First-principles data

compound & space group & theory & mean atomic volume [A^3/atom] \\
\hline
AlTi5ZrP2 & Amm2, orthorhombic & hybrid DFT (HSE06) & 16.1 \\